Formula; Space group; Case; Method; Remark; Result
Mo2GaC MAX phase; -; -; DFT (PBEsol); -; volume 13 Å³/atom
YSc2Ga3N6; C2; -; PET-OMat-S (machine-learned potential); without LO-TO splitting; highest-frequency Γ mode without LO–TO splitting 635 1/cm
WSiGeO6; P2; -; DFT-LDA; -; "volumetric mass density 4.521 g/cm^3; nearest-neighbor distance averaged over all atoms 1.685 angstrom; length of lattice vector a 4.537 angstrom; b-axis lattice constant 6.412 angstrom; lattice constant c 5.164 angstrom; β (conventional cell) 111.5 °"
HfGe2Si3N8; Pm; -; MACE-MPA-0 (machine-learned potential); -; volume 12 Å³/atom
PtNiAl2; P4/mmm; strained +2.25% in shear between [010] and [001]; optB88-vdW; -; computed VBM–CBM gap 0.0 eV
CoNiB2; P21/m; -1.6% uniaxial strain parallel to [001]; PET-OMAD-S (machine-learned potential); -; "energy relative to the unstrained structure 1.907 meV per atom; uniaxial stress (tension positive) -5.094 GPa"
thallium tetrafluoroaluminate; P4/mmm; +1.5% uniaxial strain parallel to [001]; DFT-LDA; -; "energy relative to the unstrained structure 0.752 meV per atom; uniaxial stress (tension positive) 1.280 GPa"
CuAlTi2O6; R3; -1.2% biaxial strain in the (0001) plane; AM05; -; computed smallest direct gap 1.070 eV
SrAl4; I4/mmm; -; PET-MAD-S 1.6 (machine-learned potential); -; lowest q = 0 optical phonon frequency ν_opt (minus sign if imaginary) 92.08 1/cm
Ag6Cr2O8BrCl; P4mm; -2% uniaxial strain along [100]; DFT-LDA; -; computed VBM–CBM gap 0.6 eV
LuZrPtAu3; Cm; at 16 GPa; DFT (PBEsol); -; density of states at the Fermi energy 0.342 states/eV per atom
HZO; Cmmm; -; DFT (PBE); -; volume 13 Å³/atom